Relaxed structures from a DFT study of N in place of O at the head-to-tail 90° domain wall on (101) in tetragonal PbTiO3

They can include metastable forms and reference structures, such as a clean host or a free molecule. Learned potentials proposed many of the starting structures, and made any amorphous part.

The defect with the wall at one place (NO155Pb52Ti52, charge -1), relaxed in r2SCAN+rVV10:
260
Lattice="5.7218 7.7498 0 -5.7218 7.7498 0 3.3436 -0.0001 37.0891" pbc="T T T"
O -1.307 1.938 0.439
O -4.181 5.813 0.383
O -1.307 5.813 0.439
O 1.541 5.813 0.383
O -4.181 9.688 0.383
O -1.307 9.688 0.439
O 1.541 9.688 0.383
O -1.307 13.563 0.439
O 0.141 3.875 1.807
O 0.141 7.75 1.807
O 5.863 7.75 1.806
O 0.141 11.625 1.806
Ti -0.051 1.938 2.07
Ti -0.051 5.813 2.07
Ti -0.05 9.688 2.07
Ti -0.051 13.563 2.07
Pb 2.709 3.876 2.204
Pb -3.013 7.751 2.204
Pb 2.708 7.75 2.204
Pb 2.709 11.625 2.204
O 1.49 1.938 3.242
O 1.49 5.813 3.243
O 1.49 9.688 3.242
O 1.49 13.563 3.242
O -1.373 5.813 3.256
O 4.35 5.813 3.257
O -1.372 9.688 3.257
O 4.349 9.688 3.257
O 2.805 3.876 4.66
O -2.917 7.751 4.659
O 2.804 7.75 4.66
O 2.805 11.625 4.659
Ti -3.161 5.813 4.937
Ti 2.56 5.813 4.938
Ti -3.161 9.688 4.938
Ti 2.561 9.688 4.938
Pb -0.417 3.875 5.058
Pb 5.305 7.75 5.058
Pb -0.416 7.751 5.058
Pb -0.417 11.626 5.058
O 1.246 1.938 6.106
O -1.605 5.813 6.103
O 1.246 5.813 6.107
O 4.116 5.813 6.105
O -1.605 9.688 6.104
O 1.246 9.688 6.106
O 4.116 9.688 6.104
O 1.246 13.563 6.106
O -0.302 3.875 7.526
O -0.302 7.751 7.526
O 5.421 7.75 7.526
O -0.301 11.626 7.526
Ti -0.548 1.937 7.803
Ti -0.549 5.813 7.803
Ti -0.548 9.689 7.803
Ti -0.549 13.563 7.804
Pb 2.196 3.876 7.934
Pb -3.525 7.751 7.931
Pb 2.196 7.75 7.934
Pb 2.197 11.625 7.931
O 1.014 1.939 8.963
O -1.864 5.813 8.969
O 1.014 5.813 8.964
O 3.861 5.813 8.977
O -1.861 9.69 8.974
O 1.014 9.687 8.962
O 3.86 9.686 8.974
O 1.016 13.563 8.96
O 2.31 3.877 10.39
O 2.31 7.749 10.39
O -3.409 7.751 10.385
O 2.313 11.625 10.386
Ti 2.074 1.938 10.671
Ti 2.07 5.813 10.673
Ti 2.074 9.688 10.671
Ti 2.075 13.563 10.667
Pb -0.906 3.868 10.799
Pb -0.906 7.759 10.799
Pb 4.817 7.751 10.805
Pb -0.905 11.626 10.804
O 0.75 1.935 11.831
O -2.09 5.813 11.823
O 0.746 5.813 11.833
O 3.622 5.813 11.842
O -2.095 9.69 11.834
O 0.75 9.692 11.831
O 3.627 9.686 11.834
O 0.748 13.563 11.825
O -0.779 3.868 13.246
O -0.779 7.758 13.246
O 4.933 7.747 13.252
O -0.79 11.629 13.251
Ti -0.975 5.813 13.521
Ti 4.723 5.813 13.543
Ti -0.994 9.696 13.553
Ti 4.728 9.681 13.553
Pb 1.749 3.866 13.655
Pb -3.953 7.75 13.65
Pb 1.749 7.761 13.655
Pb 1.769 11.626 13.65
O 0.546 1.934 14.674
O -2.298 5.814 14.694
O 0.563 5.813 14.67
O 3.408 5.814 14.745
O -2.338 9.686 14.721
O 0.546 9.694 14.674
O 3.384 9.69 14.722
O 0.559 13.562 14.666
O 1.878 3.872 16.097
O -3.798 7.763 16.069
O 1.878 7.754 16.097
O 1.926 11.614 16.069
Ti 1.897 1.953 16.382
Ti 1.876 5.814 16.372
Ti 1.898 9.675 16.382
Ti 1.852 13.563 16.39
Pb -1.041 3.891 16.483
Pb -1.041 7.738 16.483
Pb 4.825 7.683 16.522
Pb -0.898 11.695 16.523
O -2.368 5.813 17.524
O 0.436 5.813 17.548
O 0.446 1.904 17.563
O 3.265 5.813 17.559
O -2.425 9.665 17.55
O 0.446 9.724 17.563
O 3.297 9.71 17.55
N 0.425 13.563 17.57
O -0.944 3.874 18.939
O -0.943 7.753 18.938
O 4.737 7.762 18.99
O -0.986 11.614 18.99
Ti -0.733 5.814 19.193
Ti 5.048 5.814 19.194
Ti -0.725 9.685 19.211
Ti 4.997 9.692 19.211
Pb 2.264 3.898 19.317
Pb -3.485 7.741 19.306
Pb 2.264 7.73 19.318
Pb 2.237 11.636 19.307
O 0.579 1.933 20.407
O -2.283 5.814 20.379
O 0.568 5.813 20.397
O 3.403 5.814 20.394
O -2.278 9.671 20.397
O 0.579 9.694 20.407
O 3.444 9.706 20.397
O 0.594 13.563 20.448
O 2.122 3.871 21.817
O -3.601 7.749 21.817
O 2.121 7.756 21.817
O 2.121 11.628 21.817
Ti 2.39 1.936 22.056
Ti 2.397 5.813 22.051
Ti 2.39 9.69 22.056
Ti 2.38 13.563 22.056
Pb -0.35 3.879 22.166
Pb -0.35 7.747 22.166
Pb 5.37 7.747 22.164
Pb -0.352 11.629 22.164
O 0.814 1.936 23.241
O -2.035 5.813 23.245
O 0.81 5.813 23.237
O 0.815 9.691 23.242
O 3.693 5.813 23.252
O -2.036 9.687 23.254
O 3.686 9.689 23.254
O 0.822 13.563 23.254
O -0.491 3.876 24.666
O -0.49 7.751 24.666
O 5.231 7.75 24.671
O -0.491 11.626 24.672
Ti -0.221 5.813 24.907
Ti 5.5 5.813 24.915
Ti -0.222 9.689 24.91
Ti 5.5 9.687 24.909
Pb 2.76 3.875 25.02
Pb -2.962 7.75 25.019
Pb 2.76 7.75 25.02
Pb 2.76 11.626 25.019
O 1.077 1.939 26.102
O -1.799 5.813 26.089
O 1.077 5.813 26.101
O 3.922 5.813 26.092
O -1.798 9.687 26.091
O 1.077 9.687 26.103
O 3.923 9.689 26.091
O 1.075 13.563 26.109
O 2.622 3.875 27.518
O -3.1 7.75 27.518
O 2.622 7.75 27.518
O 2.622 11.625 27.518
Ti 2.888 1.938 27.764
Ti 2.887 5.813 27.765
Ti 2.888 9.688 27.764
Ti 2.887 13.563 27.764
Pb 0.147 3.875 27.877
Pb 0.147 7.75 27.878
Pb 5.87 7.75 27.878
Pb 0.148 11.625 27.878
O 1.313 1.938 28.943
O 1.313 5.813 28.942
O 1.313 9.688 28.943
O 1.314 13.563 28.944
O -1.533 5.813 28.953
O 4.189 5.813 28.955
O -1.533 9.688 28.954
O 4.188 9.688 28.954
O 0.015 3.875 30.369
O 0.015 7.75 30.37
O 5.737 7.75 30.37
O 0.015 11.625 30.371
Ti 0.277 5.813 30.622
Ti 5.999 5.813 30.623
Ti 0.277 9.688 30.623
Ti 5.999 9.688 30.623
Pb 3.26 3.875 30.736
Pb -2.462 7.75 30.736
Pb 3.26 7.75 30.736
Pb 3.26 11.625 30.736
O 1.584 1.938 31.806
O -1.295 5.813 31.797
O 1.584 5.813 31.806
O 4.427 5.813 31.798
O -1.294 9.688 31.798
O 1.584 9.687 31.806
O 4.427 9.688 31.798
O 1.584 13.563 31.807
O 3.13 3.875 33.224
O -2.592 7.75 33.224
O 3.13 7.75 33.224
O 3.129 11.625 33.224
Ti 3.375 1.938 33.482
Ti 3.376 5.813 33.482
Ti 3.375 9.688 33.482
Ti 3.375 13.563 33.482
Pb 0.641 3.875 33.591
Pb 0.641 7.75 33.591
Pb 6.363 7.75 33.591
Pb 0.641 11.625 33.591
O 1.812 1.938 34.649
O 1.812 5.813 34.649
O 1.812 9.688 34.649
O 1.812 13.563 34.65
O -1.03 5.813 34.665
O 4.692 5.813 34.666
O -1.03 9.688 34.665
O 4.692 9.688 34.666
O 0.497 3.875 36.059
O 0.497 7.75 36.059
O 6.219 7.75 36.06
O 0.497 11.625 36.06
Ti 0.671 5.813 36.337
Ti 6.393 5.813 36.338
Ti 0.671 9.688 36.338
Ti 6.393 9.688 36.338
Pb 3.647 3.875 36.425
Pb -2.075 7.75 36.425
Pb 3.646 7.75 36.425
Pb 3.646 11.625 36.425

The defect with the wall at one place (NO155Pb52Ti52, charge -1), relaxed in r2SCAN+rVV10:
260
Lattice="5.7218 7.7498 0 -5.7218 7.7498 0 3.1135 -0.0001 37.0891" pbc="T T T"
O 1.328 1.938 0.382
O -1.52 5.813 0.436
O 1.328 5.813 0.382
O 4.202 5.813 0.437
O -1.52 9.688 0.437
O 1.328 9.688 0.382
O 4.202 9.688 0.437
O 1.328 13.563 0.381
O -0.07 3.876 1.805
O -0.07 7.75 1.805
O 5.652 7.75 1.805
O -0.07 11.625 1.805
Ti -0.263 1.938 2.066
Ti -0.263 5.813 2.066
Ti -0.263 9.688 2.066
Ti -0.263 13.563 2.066
Pb 2.494 3.876 2.199
Pb -3.227 7.751 2.198
Pb 2.494 7.75 2.199
Pb 2.494 11.625 2.198
O 1.279 1.938 3.24
O 1.279 5.813 3.24
O 1.279 9.688 3.24
O 1.279 13.563 3.239
O -1.584 5.813 3.254
O 4.139 5.813 3.254
O -1.584 9.688 3.254
O 4.138 9.688 3.254
O 2.596 3.876 4.656
O -3.126 7.751 4.656
O 2.596 7.75 4.656
O 2.596 11.625 4.656
Ti -3.369 5.813 4.931
Ti 2.352 5.813 4.933
Ti -3.37 9.688 4.932
Ti 2.352 9.688 4.932
Pb -0.626 3.875 5.051
Pb -0.626 7.751 5.051
Pb 5.096 7.75 5.051
Pb -0.626 11.626 5.051
O 1.039 1.938 6.104
O -1.812 5.813 6.098
O 1.039 5.813 6.104
O 3.909 5.813 6.1
O -1.812 9.688 6.099
O 1.039 9.688 6.104
O 3.91 9.688 6.099
O 1.039 13.563 6.103
O -0.505 3.875 7.521
O -0.505 7.751 7.521
O 5.217 7.75 7.521
O -0.505 11.626 7.521
Ti -0.752 1.938 7.795
Ti -0.752 5.813 7.795
Ti -0.752 9.689 7.795
Ti -0.752 13.563 7.796
Pb 1.992 3.876 7.927
Pb -3.728 7.751 7.924
Pb 1.992 7.75 7.927
Pb 1.993 11.625 7.924
O 0.81 1.939 8.959
O -2.066 5.813 8.963
O 0.81 5.813 8.96
O 3.659 5.813 8.969
O -2.064 9.689 8.967
O 0.81 9.687 8.959
O 3.658 9.687 8.967
O 0.812 13.563 8.956
O 2.112 3.876 10.384
O 2.111 7.75 10.384
O -3.607 7.751 10.38
O 2.114 11.625 10.38
Ti 1.871 1.938 10.664
Ti 1.866 5.813 10.665
Ti 1.871 9.688 10.664
Ti 1.871 13.563 10.659
Pb -1.106 3.869 10.79
Pb -1.106 7.758 10.789
Pb 4.615 7.751 10.794
Pb -1.107 11.626 10.794
O 0.555 1.935 11.829
O -2.287 5.813 11.816
O 0.549 5.813 11.83
O 3.424 5.813 11.829
O -2.291 9.688 11.823
O 0.555 9.691 11.829
O 3.431 9.687 11.824
O 0.551 13.563 11.821
O -0.977 3.87 13.243
O 4.732 7.748 13.247
O -0.977 7.756 13.243
O -0.99 11.628 13.246
Ti -1.202 5.813 13.509
Ti 4.498 5.813 13.529
Ti -1.22 9.693 13.537
Ti 4.502 9.684 13.537
Pb 1.521 3.864 13.668
Pb -4.195 7.751 13.662
Pb 1.521 7.762 13.667
Pb 1.527 11.626 13.662
O 0.333 1.932 14.688
O -2.51 5.813 14.682
O 0.349 5.813 14.68
O 3.199 5.813 14.725
O -2.546 9.685 14.698
O 0.333 9.694 14.688
O 3.177 9.691 14.699
O 0.338 13.562 14.673
O 1.626 3.874 16.111
O -4.054 7.763 16.089
O 1.626 7.753 16.112
O 1.669 11.613 16.089
Ti 1.474 1.951 16.412
Ti 1.451 5.814 16.398
Ti 1.474 9.676 16.412
Ti 1.432 13.563 16.41
Pb 4.286 3.937 16.522
Pb -1.543 7.741 16.474
Pb 4.285 7.693 16.521
Pb 4.179 11.637 16.474
O -2.712 5.813 17.535
O -2.755 9.673 17.547
O 2.967 9.703 17.547
O 0.107 1.904 17.597
O 0.102 5.813 17.589
O 2.938 5.813 17.55
O 0.108 9.724 17.597
N 0.069 13.563 17.605
O 4.329 3.865 18.996
O -1.345 7.753 18.955
O 4.33 7.762 18.996
O 4.376 11.624 18.955
Ti -1.196 5.814 19.199
Ti 4.609 5.814 19.178
Ti -1.187 9.681 19.219
Ti 4.535 9.697 19.219
Pb 1.792 3.905 19.337
Pb -3.971 7.74 19.314
Pb 1.792 7.722 19.338
Pb 1.75 11.637 19.314
O 3.009 1.924 20.405
O 0.128 5.814 20.406
O 2.962 5.814 20.399
O 0.141 9.698 20.413
O 3.009 9.701 20.406
O 5.863 9.679 20.413
O 2.999 13.564 20.384
O 5.877 5.812 20.454
O 1.675 3.87 21.817
O 7.397 7.748 21.816
O 1.674 7.756 21.817
O 1.676 11.628 21.816
Ti 1.934 1.934 22.06
Ti 1.947 5.813 22.05
Ti 1.934 9.692 22.06
Ti 1.925 13.563 22.06
Pb -0.806 3.882 22.16
Pb -0.806 7.744 22.16
Pb 4.912 7.748 22.158
Pb -0.81 11.628 22.158
O 0.363 5.813 23.241
O 0.366 9.692 23.245
O 6.088 9.685 23.245
O 3.237 13.563 23.245
O 3.233 1.937 23.256
O 3.244 5.813 23.253
O 6.097 5.813 23.257
O 3.234 9.689 23.256
O 4.78 3.876 24.673
O 4.78 7.75 24.673
O -0.94 7.751 24.668
O 4.781 11.625 24.668
Ti -0.669 5.813 24.907
Ti 5.05 5.813 24.915
Ti -0.671 9.688 24.91
Ti 5.051 9.687 24.91
Pb 2.311 3.875 25.02
Pb -3.41 7.75 25.02
Pb 2.311 7.75 25.02
Pb 2.312 11.626 25.02
O 3.474 1.937 26.092
O 0.627 5.813 26.103
O 3.473 5.813 26.093
O 6.347 5.813 26.111
O 0.627 9.687 26.104
O 3.474 9.688 26.092
O 6.349 9.688 26.104
O 3.474 13.563 26.09
O 2.174 3.875 27.52
O 2.174 7.75 27.52
O 7.896 7.75 27.52
O 2.174 11.625 27.52
Ti 2.441 1.938 27.765
Ti 2.441 5.813 27.765
Ti 2.441 9.688 27.764
Ti 2.441 13.563 27.764
Pb -0.299 3.875 27.875
Pb -0.299 7.75 27.876
Pb 5.423 7.75 27.877
Pb -0.298 11.625 27.877
O 0.866 5.813 28.943
O 6.589 5.813 28.945
O 0.867 9.688 28.944
O 6.588 9.688 28.943
O 3.742 1.938 28.955
O 3.742 5.813 28.956
O 3.742 9.688 28.955
O 3.742 13.563 28.954
O 5.291 3.875 30.372
O -0.431 7.75 30.371
O 5.291 7.75 30.372
O 5.291 11.625 30.371
Ti -0.168 5.813 30.622
Ti 5.555 5.813 30.622
Ti -0.167 9.688 30.622
Ti 5.554 9.688 30.622
Pb 2.816 3.875 30.734
Pb -2.906 7.75 30.734
Pb 2.816 7.75 30.734
Pb 2.816 11.625 30.733
O 3.982 1.938 31.798
O 1.139 5.813 31.806
O 3.982 5.813 31.798
O 6.861 5.813 31.807
O 1.139 9.687 31.806
O 3.982 9.688 31.798
O 6.861 9.688 31.806
O 3.982 13.563 31.797
O 2.686 3.875 33.224
O 2.686 7.75 33.224
O 8.407 7.75 33.224
O 2.685 11.625 33.224
Ti 2.932 1.938 33.481
Ti 2.932 5.813 33.481
Ti 2.932 9.688 33.481
Ti 2.932 13.563 33.48
Pb 0.198 3.875 33.588
Pb 0.198 7.75 33.588
Pb 5.92 7.75 33.588
Pb 0.198 11.625 33.588
O 1.369 5.813 34.648
O 7.091 5.813 34.649
O 1.369 9.688 34.649
O 7.091 9.688 34.649
O 4.249 1.938 34.665
O 4.248 5.813 34.665
O 4.248 9.688 34.665
O 4.248 13.562 34.665
O 5.775 3.875 36.059
O 0.054 7.75 36.059
O 5.775 7.75 36.059
O 5.776 11.625 36.059
Ti 0.228 5.813 36.335
Ti 5.949 5.813 36.335
Ti 0.228 9.688 36.335
Ti 5.949 9.688 36.335
Pb 3.203 3.875 36.421
Pb -2.519 7.75 36.421
Pb 3.203 7.75 36.421
Pb 3.203 11.625 36.421

The defect with the wall at one place (NO155Pb52Ti52, charge -1), relaxed in r2SCAN+rVV10:
260
Lattice="5.7218 7.7498 0 -5.7218 7.7498 0 2.8701 -0.0001 37.0891" pbc="T T T"
O 1.333 1.938 0.38
O -1.515 5.813 0.435
O 1.333 5.813 0.381
O 4.207 5.813 0.436
O -1.515 9.687 0.436
O 1.333 9.688 0.381
O 4.207 9.687 0.436
O 1.333 13.562 0.38
O -0.066 3.875 1.804
O -0.066 7.75 1.804
O 5.656 7.75 1.804
O -0.066 11.625 1.804
Ti -0.258 1.938 2.066
Ti -0.258 5.813 2.066
Ti -0.258 9.688 2.066
Ti -0.258 13.563 2.066
Pb 2.5 3.876 2.201
Pb -3.222 7.751 2.2
Pb 2.5 7.75 2.2
Pb 2.5 11.625 2.2
O 1.283 1.938 3.24
O 1.283 5.813 3.24
O 1.283 9.688 3.24
O 1.283 13.563 3.24
O -1.579 5.813 3.253
O 4.143 5.813 3.254
O -1.579 9.688 3.254
O 4.143 9.687 3.254
O 2.6 3.875 4.657
O -3.122 7.75 4.656
O 2.599 7.75 4.657
O 2.6 11.625 4.656
Ti -3.366 5.813 4.933
Ti 2.356 5.813 4.934
Ti -3.366 9.688 4.934
Ti 2.356 9.688 4.934
Pb -0.621 3.875 5.053
Pb -0.621 7.751 5.054
Pb 5.1 7.75 5.054
Pb -0.621 11.626 5.054
O 1.043 1.938 6.105
O -1.808 5.813 6.098
O 1.042 5.813 6.105
O 3.913 5.813 6.1
O -1.809 9.688 6.099
O 1.043 9.688 6.105
O 3.913 9.688 6.1
O 1.043 13.563 6.104
O -0.504 3.875 7.522
O -0.504 7.751 7.522
O 5.218 7.75 7.522
O -0.504 11.626 7.522
Ti -0.751 1.937 7.798
Ti -0.751 5.813 7.797
Ti -0.751 9.688 7.798
Ti -0.752 13.563 7.799
Pb 1.994 3.875 7.931
Pb -3.727 7.75 7.929
Pb 1.994 7.751 7.931
Pb 1.995 11.626 7.929
O 0.809 1.938 8.962
O -2.066 5.813 8.964
O 0.809 5.813 8.961
O 3.657 5.813 8.97
O -2.064 9.689 8.968
O 0.809 9.688 8.962
O 3.657 9.687 8.968
O 0.81 13.563 8.96
O 2.108 3.876 10.387
O -3.611 7.75 10.383
O 2.108 7.75 10.387
O 2.11 11.625 10.384
Ti 1.866 1.937 10.668
Ti 1.863 5.813 10.668
Ti 1.866 9.689 10.669
Ti 1.865 13.563 10.665
Pb -1.109 3.87 10.794
Pb -1.11 7.756 10.793
Pb 4.612 7.751 10.8
Pb -1.11 11.626 10.8
O 0.551 1.935 11.835
O -2.292 5.813 11.816
O 0.546 5.813 11.833
O 3.421 5.814 11.829
O -2.295 9.688 11.825
O 0.551 9.692 11.835
O 3.426 9.687 11.825
O 0.548 13.563 11.83
O -0.988 3.87 13.245
O -0.987 7.756 13.245
O 4.721 7.749 13.252
O -1.002 11.627 13.251
Ti -1.218 5.813 13.514
Ti 4.482 5.813 13.534
Ti -1.234 9.692 13.539
Ti 4.488 9.685 13.539
Pb 1.51 3.865 13.674
Pb -4.208 7.744 13.68
Pb 1.51 7.762 13.674
Pb 1.514 11.633 13.68
O 0.318 1.932 14.699
O -2.53 5.813 14.678
O 0.331 5.813 14.687
O 3.174 5.814 14.716
O -2.561 9.682 14.695
O 0.318 9.695 14.699
O 3.162 9.693 14.696
O 0.313 13.562 14.693
O 1.607 3.873 16.122
O -4.084 7.761 16.112
O 1.605 7.754 16.121
O 1.64 11.615 16.113
Ti 1.417 1.948 16.418
Ti 1.4 5.814 16.404
Ti 1.417 9.68 16.418
Ti 1.361 13.564 16.437
Pb -1.595 3.889 16.494
Pb -1.596 7.74 16.494
Pb 4.203 7.709 16.529
Pb -1.517 11.672 16.53
O 0.081 1.905 17.6
O -2.739 5.814 17.555
O 0.075 5.813 17.593
O 2.913 5.814 17.558
O -2.775 9.673 17.561
O 0.081 9.724 17.601
O 2.948 9.7 17.561
N 0.027 13.562 17.646
O 4.269 3.863 18.996
O -1.399 7.751 18.957
O 4.274 7.764 18.997
O 4.319 11.626 18.957
Ti -1.448 5.815 19.213
Ti 4.383 5.815 19.178
Ti -1.431 9.676 19.235
Ti 4.291 9.704 19.235
Pb 1.445 3.923 19.343
Pb 1.442 7.707 19.343
Pb 7.103 7.751 19.298
Pb 1.383 11.631 19.297
O 2.858 1.925 20.426
O -0.011 5.813 20.386
O 2.804 5.815 20.402
O 5.708 5.811 20.45
O -0.004 9.699 20.397
O 2.859 9.7 20.427
O 5.718 9.682 20.396
O 2.842 13.564 20.403
O 1.461 3.871 21.804
O 7.18 7.748 21.809
O 1.459 7.757 21.803
O 1.461 11.629 21.811
Ti 1.719 5.814 22.028
Ti 1.691 1.93 22.05
Ti 1.691 9.698 22.05
Ti 1.685 13.564 22.054
Pb -1.05 3.887 22.159
Pb -1.051 7.74 22.16
Pb 4.658 7.753 22.156
Pb -1.063 11.624 22.156
O 0.136 5.813 23.232
O 3.013 5.814 23.243
O 0.134 9.69 23.237
O 5.856 9.688 23.237
O 3.003 13.564 23.243
O 2.994 1.937 23.252
O 5.867 5.813 23.252
O 2.994 9.688 23.253
O 4.543 3.876 24.661
O -1.177 7.751 24.657
O 4.544 7.751 24.66
O 4.544 11.625 24.657
Ti -0.907 5.813 24.897
Ti 4.809 5.813 24.907
Ti -0.913 9.689 24.904
Ti 4.808 9.688 24.904
Pb 2.068 3.876 25.01
Pb -3.652 7.749 25.012
Pb 2.068 7.75 25.01
Pb 2.07 11.627 25.012
O 3.237 1.937 26.086
O 0.389 5.813 26.094
O 3.235 5.813 26.086
O 6.107 5.813 26.103
O 0.387 9.687 26.096
O 3.237 9.688 26.086
O 6.109 9.689 26.095
O 3.237 13.563 26.084
O 1.933 3.875 27.512
O 1.933 7.75 27.512
O 7.656 7.751 27.513
O 1.934 11.625 27.513
Ti 2.2 1.938 27.759
Ti 2.2 5.813 27.759
Ti 2.2 9.687 27.759
Ti 2.201 13.563 27.757
Pb -0.54 3.875 27.871
Pb -0.54 7.749 27.871
Pb 5.183 7.749 27.873
Pb -0.539 11.626 27.873
O 3.5 1.938 28.95
O 0.625 5.813 28.937
O 3.5 5.813 28.949
O 6.349 5.813 28.939
O 0.626 9.687 28.938
O 3.5 9.687 28.95
O 6.348 9.688 28.938
O 3.501 13.563 28.948
O 5.051 3.875 30.366
O -0.672 7.75 30.365
O 5.05 7.75 30.366
O 5.05 11.625 30.365
Ti -0.409 5.812 30.618
Ti 5.314 5.812 30.618
Ti -0.409 9.687 30.618
Ti 5.313 9.688 30.618
Pb 2.575 3.875 30.732
Pb -3.147 7.75 30.731
Pb 2.575 7.75 30.731
Pb 2.575 11.625 30.731
O 3.742 1.937 31.794
O 0.898 5.812 31.801
O 3.742 5.813 31.794
O 6.62 5.813 31.803
O 0.898 9.687 31.802
O 3.742 9.688 31.794
O 6.62 9.688 31.802
O 3.742 13.562 31.794
O 2.446 3.875 33.221
O 2.445 7.75 33.221
O 8.167 7.75 33.22
O 2.445 11.625 33.22
Ti 2.692 1.937 33.478
Ti 2.692 5.812 33.478
Ti 2.692 9.687 33.478
Ti 2.692 13.562 33.478
Pb -0.042 3.875 33.587
Pb -0.042 7.75 33.587
Pb 5.68 7.75 33.587
Pb -0.042 11.625 33.587
O 1.129 5.812 34.646
O 6.851 5.812 34.646
O 1.129 9.687 34.646
O 6.851 9.687 34.646
O 4.008 1.937 34.662
O 4.008 5.812 34.662
O 4.008 9.687 34.662
O 4.008 13.562 34.662
O 5.537 3.875 36.057
O -0.185 7.75 36.057
O 5.536 7.75 36.057
O 5.537 11.625 36.057
Ti -0.011 5.813 36.334
Ti 5.711 5.813 36.335
Ti -0.011 9.687 36.334
Ti 5.711 9.688 36.335
Pb 2.964 3.875 36.421
Pb -2.758 7.75 36.421
Pb 2.964 7.75 36.421
Pb 2.964 11.625 36.421
